Ba3SrMg4 (Im-3m) by HSEsol → bulk modulus B0 18 GPa
LaSi2NbO8 (I-4m2, #119) by PBEsol → bulk modulus B0 185 GPa
Co3VSe4 (P-43m, #215) by PBEsol → bulk modulus B0 61 GPa
B3GaP4 (P3m1, #156) by MACE-MPA-0 (machine-learned potential) → bulk modulus B0 126 GPa
La2CF2 (P-3m1, #164) by rVV10 → bulk modulus B0 97 GPa
YMg2Si2 (P4/mmm, #123) by HSE06 → bulk modulus B0 74 GPa
Hg6S5Se (P3m1) by Stillinger-Weber (force field) → bulk modulus B0 65 GPa
Ta6CuSn (Pm-3) by PBEsol → bulk modulus B0 195 GPa
AlTi5C2 (P-6m2, #187) by PBEsol → bulk modulus B0 144 GPa
ordered InP0.2As0.6Sb0.2 (Imm2, #44) by PET-MAD-S 1.6+D3(BJ) (machine-learned potential) → bulk modulus B0 56 GPa
BaSrZnP2 (Cmc21) by PBE0 → bulk modulus B0 46 GPa
SnTl2HgI4 (C2/m, #12) by PBEsol → bulk modulus B0 17 GPa